First-principles data

Task: estimate the r²SCAN result for AlZnRbBr6 (space group P312, #149).
Answer: minimum optical phonon frequency ω_min at the Γ point (imaginary modes negative) 47.51 cm-1, direction-averaged optical dielectric constant 3.010, n_avg (long-wavelength limit, mean over directions) 1.735 and Δn (ne − no) -0.158

Task: estimate the PET-MAD-S 1.6 (machine-learned potential) result for Al2Ca3As4 (space group C2/c, #15) (-2.4% biaxial strain in the (010) plane).
Answer: minimum optical phonon frequency ω_min at the Γ point (imaginary modes negative) 87.31 cm-1

Task: estimate the r²SCAN result for HfAu2BaSe3S (space group P1, #1) (on the lattice of BaAg2HfSe3S).
Answer: minimum optical phonon frequency ω_min at the Γ point (imaginary modes negative) 34.69 cm-1, direction-averaged optical dielectric constant 7.179 and n_avg (long-wavelength limit, mean over directions) 2.679

Q: What does GGA-PBEsol give for MgCd4S3Te2 (space group R3m, #160)?
A: The minimum optical phonon frequency ω_min at the Γ point (imaginary modes negative) is 21.41 cm-1.

Q: What does rev-vdW-DF2 give for HgMg3Te4 (space group P-43m, #215)?
A: The minimum optical phonon frequency ω_min at the Γ point (imaginary modes negative) is 29.32 cm-1.

Q: What does HSE give for IrNb (space group P4/mmm, #123) (-1.5% uniaxial strain along [100])?
A: The minimum optical phonon frequency ω_min at the Γ point (imaginary modes negative) is 151.9 cm-1.

Task: estimate the r²SCAN result for Ga2AgLu3 (space group P4/mmm, #123).
Answer: minimum optical phonon frequency ω_min at the Γ point (imaginary modes negative) 62.61 cm-1

Q: What does HSE give for Ti4ZnInO2 (space group P-6m2)?
A: The minimum optical phonon frequency ω_min at the Γ point (imaginary modes negative) is 72.95 cm-1.